crystal; space group; case; theory; result
rhombohedral Pd2Ni3; R-3m, rhombohedral; (10-11) surface plane, 9.0 Å slab; DFT (PBEsol); E_surf 2.06 J/m^2
hexagonal Zr6CuTe2; P-62m, hexagonal; -; optPBE-vdW; density of states within about 0.2 eV of the Fermi energy 0.575 states/eV per atom